DFT results

1. F-43m phase of InAs with Hg-for-In substitution at 6.25% of the In positions (doping level 1.1×10²¹ cm⁻³), ordered neutral dopants, r2SCAN+rVV10 lattice parameters of the pristine host, spin-orbit coupling neglected: HSE06 on r²SCAN geometries (remark: not checked against measurements) Fermi level below the valence band edge (undoped host with as many holes in jellium) 0.299 eV
2. Mn-doped GaAs (F-43m, 6.9×10²⁰ cm⁻³, 3.12% of Ga sites substituted), periodically repeated neutral impurity with -43m point symmetry, at the pure host's r2SCAN lattice constants, SOC not included: LAK on r²SCAN geometries (remark: not checked against measurements; the Fermi level is uncertain) Fermi level below the valence band edge 0.113 eV, Fermi level below the conduction band edge 1.487 eV